DFT results

* BaPb5ZrO8 in Immm, no. 71: GGA-PBEsol hole effective mass (harmonic mean over directions) 0.362 m₀